First-principles data

| compound | symmetry | method | result |
|---|---|---|---|
| GeSi₂N₄ | Cc | r²SCAN | magnetization M 0.00 μB per atom |
| GeAsSe | Pnna | r2SCAN+D4 | computed smallest valence-to-conduction band separation at the same k-point 1.95 eV |